We ran MACE-MPA-0 (machine-learned potential) on AlNiRuTa in P4mm, No. 99 (remark: doubtful: it relaxed to a cell whose proportions differ from the given one's by over 8%; without LO-TO splitting) and found that its highest zone-center phonon is 332 cm⁻¹.
We ran r2SCAN on K3TeO3F3 in R3 (remark: without LO-TO splitting) and found that its highest zone-center phonon is 784 cm⁻¹.
We ran r2SCAN on SnSi7 in Pmm2 (at 1.5 GPa) (remark: without LO-TO splitting) and found that its highest zone-center phonon is 513 cm⁻¹.
We ran PET-OMAD-S (machine-learned potential) on Ag<sub>2</sub>Cu<sub>3</sub>Ni in P-3m1, No. 164 (+1% uniaxial strain along [0001]) (remark: without LO-TO splitting) and found that its highest zone-center phonon is 266 cm⁻¹.
When Ba<sub>3</sub>GeS<sub>4</sub>O in R3m, No. 160 is calculated with PBEsol (remark: without LO-TO splitting), the highest zone-center phonon is 648 cm⁻¹.
We ran HSE06 on AlCoIrZr in F-43m, No. 216 (+1.2% biaxial strain in the (001) plane) (remark: without LO-TO splitting) and found that its highest zone-center phonon is 287 cm⁻¹.
We ran r2SCAN on NiRbSe<sub>2</sub> in I-4m2, No. 119 (remark: without LO-TO splitting) and found that its highest zone-center phonon is 281 cm⁻¹.
We ran PBEsol on C16 NiZr<sub>2</sub> (remark: without LO-TO splitting) and found that its highest zone-center phonon is 226 cm⁻¹.
We ran PBEsol on Au<sub>3</sub>AsSe<sub>4</sub> in P-43m, No. 215 (remark: without LO-TO splitting) and found that its highest zone-center phonon is 186 cm⁻¹.
When BaAu2P2 in I4/mmm is calculated with PET-OMAD-S (machine-learned potential) (remark: without LO-TO splitting), the highest zone-center phonon is 325 cm⁻¹.
Experimentally, unstrained BeO (bromellite, P63mc) has a highest zone-centre phonon of 1097 cm⁻¹ (Raman). When wurtzite beryllium oxide (+3.6% shear strain between [0001] and [1-100]) is calculated with PBEsol (remark: without LO-TO splitting), the highest zone-center phonon is 873 cm⁻¹.
We ran PBEsol on NiAgP in I4/mmm, No. 139 (remark: without LO-TO splitting) and found that its highest zone-center phonon is 356 cm⁻¹.
We ran PBEsol on PdIrO<sub>4</sub> in Cmmm, No. 65 (+2.25% biaxial strain in the (001) plane) (remark: doubtful; without LO-TO splitting) and found that its highest zone-center phonon is 683 cm⁻¹.
We ran r2SCAN on K<sub>2</sub>Cs<sub>2</sub>OCl<sub>2</sub> in I4/mmm, No. 139 (remark: without LO-TO splitting) and found that its highest zone-center phonon is 278 cm⁻¹.
We ran PBEsol on Al<sub>2</sub>GeS in I-42d, No. 122 (-0.5% biaxial strain in the (110) plane) (remark: without LO-TO splitting) and found that its highest zone-center phonon is 391 cm⁻¹.
We ran SevenNet-0 (machine-learned potential) on SnTi<sub>2</sub>HfC<sub>4</sub> in P3m1, No. 156 (remark: without LO-TO splitting) and found that its highest zone-center phonon is 604 cm⁻¹.
When In2GaAlP3Sb in Cm (+1% biaxial strain in the (001) plane) is calculated with r2SCAN (remark: without LO-TO splitting), the highest zone-center phonon is 377 cm⁻¹.
We ran HSE06 on TaAu in P4/mmm (on the lattice of TaPt) (remark: without LO-TO splitting) and found that its highest zone-center phonon is 180 cm⁻¹.
We ran PET-OMAD-S (machine-learned potential) on ZnHg<sub>6</sub>S<sub>2</sub>Se<sub>5</sub> in R3m, No. 160 (on the lattice of Cd6ZnS2Se5) (remark: without LO-TO splitting) and found that its highest zone-center phonon is 266 cm⁻¹.
When ZnPt<sub>2</sub>Sc in I4/mmm, No. 139 is calculated with LDA (remark: without LO-TO splitting), the highest zone-center phonon is 282 cm⁻¹.
We ran MACE-MPA-0 (machine-learned potential) on InAlBAs₃ in P3m1, no. 156 (remark: without LO-TO splitting) and found that its highest zone-center phonon is 446 cm⁻¹.
We ran PBEsol on ZnAgPt<sub>2</sub> in P4/mmm, No. 123 (at 6 GPa) (remark: without LO-TO splitting) and found that its highest zone-center phonon is 236 cm⁻¹.
When CrCu<sub>2</sub>Br<sub>6</sub> in R-3, No. 148 is calculated with r2SCAN+rVV10 (remark: without LO-TO splitting), the highest zone-center phonon is 273 cm⁻¹.
We ran PET-OMat-S (machine-learned potential) on AlPdZrMg in F-43m, No. 216 (remark: without LO-TO splitting) and found that its highest zone-center phonon is 290 cm⁻¹.
We ran HISS on HgNa<sub>2</sub>SiS<sub>4</sub> in I-42m, No. 121 (remark: without LO-TO splitting) and found that its highest zone-center phonon is 553 cm⁻¹.
We ran PBEsol on Ga<sub>3</sub>BP<sub>3</sub>Sb in Amm2, No. 38 (remark: without LO-TO splitting) and found that its highest zone-center phonon is 619 cm⁻¹.
When Y<sub>3</sub>AsTe<sub>2</sub> in P-3m1, No. 164 is calculated with HSE06 (remark: without LO-TO splitting), the highest zone-center phonon is 211 cm⁻¹.
When D022 Ni<sub>3</sub>V in I4/mmm, No. 139 (+1.6% uniaxial strain along [001]) is calculated with CHGNet 0.3.0 (machine-learned potential) (remark: without LO-TO splitting), the highest zone-center phonon is 191 cm⁻¹.
When ordered HgS<sub>0.75</sub>Te<sub>0.125</sub>Se<sub>0.125</sub> in Pm, No. 6 is calculated with Stillinger-Weber (force field) (remark: without LO-TO splitting), the highest zone-center phonon is 346 cm⁻¹.
We ran r2SCAN on In3GaP4 in Pmm2 (remark: without LO-TO splitting) and found that its highest zone-center phonon is 353 cm⁻¹.
When Hg2Cd3S4Se in R3m is calculated with Stillinger-Weber (force field) (remark: without LO-TO splitting), the highest zone-center phonon is 375 cm⁻¹.
We ran r2SCAN on TaHfB<sub>4</sub> in P6/mmm, No. 191 (remark: without LO-TO splitting) and found that its highest zone-center phonon is 800 cm⁻¹.